DFT results

ordered Ga0.5Al0.5As in P3m1, #156 | DFT-PBEsol | lattice constant a: 4.011 Å | lattice constant c: 6.601 Å | density: 4.452 g/cm³ | mean distance to the nearest neighbour: 2.460 Å | shortest distance from Ga to its first shell of neighbours: 2.464 Å | longest distance from Ga to its first shell of neighbours: 2.471 Å
Ge5Si9 in R3m, #160, -1.5% axial strain in the [0001] direction | DFT-PBE | lattice constant a: 3.941 Å | lattice constant c: 66.39 Å | density: 3.436 g/cm³ | mean distance to the nearest neighbour: 2.382 Å | shortest distance from Si to its first shell of neighbours: 2.345 Å | longest distance from Si to its first shell of neighbours: 2.410 Å
WSn2 in P6222, #180 | DFT-PBE | lattice constant a: 5.247 Å | lattice constant c: 7.524 Å | density: 11.70 g/cm³ | mean distance to the nearest neighbour: 2.924 Å
YLuTa2O8 in C2, #5, -2.4% (001) biaxial strain | DFT (r2SCAN) | lattice constant a: 6.800 Å | lattice constant b: 10.65 Å | lattice constant c: 5.058 Å | density: 8.854 g/cm³ | mean distance to the nearest neighbour: 1.961 Å | shortest distance from Y to its first shell of neighbours: 2.259 Å